* Ta2SnSe4 (space group Imm2): GGA-PBEsol enthalpy of formation -0.73 eV atom⁻¹
* YAlO3 (space group Imma): GGA-PBEsol enthalpy of formation -3.45 eV atom⁻¹ [expt.: YAlO3 (perovskite, Pnma): formation enthalpy = -1813.4 kJ/mol (298 K)]
* Ga6NSb2PAs2 (space group Pm): GGA-PBEsol enthalpy of formation -0.10 eV atom⁻¹
* InSbSTe2 (space group Pm): LDA (remark: doubtful: it includes the strain energy of another functional's geometry) enthalpy of formation -0.26 eV atom⁻¹
* Ti2WC2 (space group R3m): GGA-PBEsol enthalpy of formation -0.69 eV atom⁻¹
* CaZnAsH (space group R-3m): r²SCAN enthalpy of formation -0.81 eV atom⁻¹
* Sc2Rh4ZnSn (space group R-3m): PET-OMat-S (machine-learned potential) enthalpy of formation -0.84 eV atom⁻¹
* Cd6SSe5 (space group Cmmm): LDA (remark: doubtful: it includes the strain energy of another functional's geometry) enthalpy of formation -0.46 eV atom⁻¹
* Mo3Ti2S5Se5 (space group Cm): r2SCAN+rVV10 enthalpy of formation -0.98 eV atom⁻¹
* SrCa8Pd6 (space group R-3): SCAN+rVV10 (remark: doubtful: it includes the strain energy of another functional's geometry) enthalpy of formation -0.58 eV atom⁻¹
* TaPt8 (space group I4/mmm): PET-OMat-S (machine-learned potential) enthalpy of formation -0.43 eV atom⁻¹
* CrCo3 (space group I4/mmm): GGA-PBEsol (remark: doubtful) enthalpy of formation 0.02 eV atom⁻¹